Calculated properties

| Formula | Symmetry | Case | Theory | Remark | Migration energy Em along [010] excluding zero-point energy [eV] | [010] migration barrier ΔE_mig including zero-point vibrational energy (ZPVE) [eV] |
|---|---|---|---|---|---|---|
| rhodium silicide | Pnma, orthorhombic | interstitial O diffusion | r²SCAN | not checked against measurements | 0.12 | 0.09 |
| Ni2Si | Pnma | H migration by the interstitial mechanism | r²SCAN | not checked against measurements; reaching this path from the most stable site may cost more | 0.43 | 0.45 |